- Cu₃SbTe₄ (I4̄2m), substitutional silver impurity at the copper site (AgCu) (site 2 of 2), sublattice concentration 1/12: HSE mean density of states in a window of roughly ±0.4 eV centred on E_F 0.194 states/eV per atom
- MoVSe4 (Pm): r²SCAN+D3(BJ) cell volume per atom 19.9 Å^3/atom
- (112̄0)-oriented ordered LiBa₀.₅Ca₀.₅P surface (P3̄m1), d_slab = 8.8 Å: HSE average distance from each atom to its closest neighbor 2.663 Å, slab thickness between the outermost nuclei 7.008 Å, minimum atomic pair distance r_min 2.450 Å
- BaN₃Cl (P2₁/m), neutral nitrogen-site vacancy (VN) (2-fold site), relative to the pure elements, supercell of 30 atoms: HSE defect formation enthalpy ΔH_f 0.50 eV
- NbW₃Si₈ (P4/mmm), neutral silicon-site vacancy (VSi) (site 2 of 4), 48-atom host supercell: MS-B86bl mean density of states in a window of roughly ±0.4 eV centred on E_F 0.275 states/eV per atom
- (101)-oriented Ir₂AuSi₂ surface (I4/mmm), d_slab = 6.9 Å: optB88-vdW workfunction 4.41 eV
- (110)-oriented MoPtPdNi surface (P4mm), d_slab = 3.8 Å: r²SCAN mean density of states in a window of roughly ±0.2 eV centred on E_F 1.220 states/eV per atom
- Ge2As2Te5 (P-3m1), Pd substituting for Ge, 25% Pd: rVV10 calculated gap between the highest occupied and lowest unoccupied levels 0.000 eV
- (100)-oriented Ti₂C surface (Pnma), d_slab = 19.8 Å: HSE calculated E_gap 0.00 eV
- (010)-oriented ordered Cd₀.₇₅Hg₀.₂₅O surface (Pmn2₁), d_slab = 12.7 Å: HSE (remark: doubtful: it includes the strain energy of another functional's geometry) surface formation energy 0.66 J/m^2
- Sc₄IrPd₃ (P4/mmm), neutral iridium-on-scandium antisite (IrSc) (next to 4 Ir, 4 Pd and 6 Sc), 32-atom host supercell: N12 mean density of states in a window of roughly ±0.4 eV centred on E_F 0.703 states/eV per atom
- YTl₂BiS₄ (P2/m), substitutional zirconium impurity at the bismuth site (ZrBi), sublattice concentration 1/4: HSE calculated largest spacing between adjacent energy levels near the Fermi level 1.427 eV, calculated gap between the highest occupied and lowest unoccupied levels 0.000 eV
- Y₃Zn₄Al₇ (C2/m), substitutional mercury impurity at the zinc site (HgZn) (9-fold site), sublattice concentration 1/12: HSE substitution energy 0.15 eV
- MnCo₃Ga₂ (P3̄m1): GGA-PBEsol mean density of states in a window of roughly ±0.4 eV centred on E_F 0.653 states/eV per atom, degree of spin polarisation around E_F 40.61 %, highest spin moment of any atom 2.770 μ_B
- (100)-oriented Ge₂C surface (I4̄m2), d_slab = 5.2 Å: r²SCAN surface formation energy 1.45 J/m^2
- SrPb₂O₂Cl₂ (C2/m), neutral strontium-site vacancy (VSr), 28-atom host supercell: HSE calculated largest spacing between adjacent energy levels near the Fermi level 2.733 eV, calculated gap between the highest occupied and lowest unoccupied levels 0.641 eV, total magnetic moment per cell 2 μ_B, highest spin moment of any atom 0.328 μ_B
- double perovskite CrMn₂SbO₆, neutral oxygen-site vacancy (VO) (site 2 of 3), 40-atom host supercell: SOGGA11 (remark: not the ground state) total magnetic moment per cell 52 μ_B, highest spin moment of any atom 4.525 μ_B
- Pt₈Cu (I4/mmm), neutral copper-on-platinum antisite (CuPt) (next to 2 Cu and 10 Pt), 27-atom cell, Pt-rich growth conditions: SG4 (remark: doubtful: it includes the strain energy of another functional's geometry) defect formation enthalpy ΔH_f 0.20 eV
- (010)-oriented Ni₃CuSn₃ surface (Cm), d_slab = 6.1 Å: GGA-PBEsol surface formation energy 1.19 J/m^2
- RbMgBi (P4/nmm): HSE cell volume per atom 36.1 Å^3/atom
- chalcopyrite CdSiAs2 (I-42d), Mo substituting for Cd, 25% Mo: r²SCAN unit-cell parameter a 5.812 Å, cell length c 11.15 Å, mean distance between the dopant and its 4 nearest neighbours 2.460 Å, change in cell volume per atom -1.747 %
- CuSiO₃ (Pmma): PBEsol+SOC (remark: not the ground state) highest spin moment of any atom 0.634 μ_B, largest absolute orbital contribution to an atom's magnetic moment 0.065 μ_B
- ordered In₀.₇₅Ga₀.₂₅Se₀.₅S₀.₅ (P3m1), substitutional zinc impurity at the indium site (ZnIn) (site 4 of 6), sublattice concentration 1/18: r²SCAN+D3(BJ) substitution energy 0.83 eV
- ordered In₀.₈Al₀.₂P₀.₈Sb₀.₂ (Imm2), neutral antimony-on-phosphorus antisite (SbP) (site 4 of 4), relative to the pure elements, supercell of 30 atoms: r²SCAN+SOC (remark: doubtful: it includes the strain energy of another functional's geometry) defect formation enthalpy ΔH_f 0.75 eV
- Sc2Zn2O5 (P-3m1): rigid-ion Morse (force field) stiffness matrix element C11 180.9 GPa, stiffness matrix element C12 231.4 GPa, stiffness matrix element C13 33.36 GPa, stiffness matrix element C33 96.63 GPa, stiffness matrix element C44 18.87 GPa
- (100)-oriented La₃InSn₃ surface (C2/m), d_slab = 11.4 Å: r²SCAN workfunction 3.11 eV
- Ag₂HPO₄ (P3₁12), substitutional platinum impurity at the silver site (PtAg) (5-fold site), sublattice concentration 1/6: HSE calculated largest spacing between adjacent energy levels near the Fermi level 1.253 eV, calculated gap between the highest occupied and lowest unoccupied levels 1.137 eV, total magnetic moment per cell 1 μ_B, highest spin moment of any atom 0.353 μ_B
- Co₃Si (I4/mcm), substitutional germanium impurity at the silicon site (GeSi), sublattice concentration 1/8: GGA-PBEsol unit-cell parameter a 4.782 Å, cell length c 7.255 Å, mean distance between the dopant and its 8 nearest neighbours 2.367 Å, change in cell volume per atom 0.891 %
- ordered In₀.₂₅Ga₀.₇₅P₀.₇₅Sb₀.₂₅ (Pmm2): r²SCANh calculated largest spacing between adjacent energy levels near the Fermi level 0.789 eV, calculated gap between the highest occupied and lowest unoccupied levels 0.789 eV
- (110)-oriented Mn₂Fe₂PdNi₃ surface (P4/mmm), d_slab = 7.5 Å: r²SCAN surface formation energy 1.97 J/m^2
- FeC₆Sn₂N₆ (P3̄): LDA reciprocal of the direction-averaged inverse hole effective mass 3.234 m_0
- Pb₂CdO₂I₂ (C2/m): rVV10 wavenumber of the lowest-lying optical phonon at the Brillouin zone centre (negative if imaginary) 47.55 cm^-1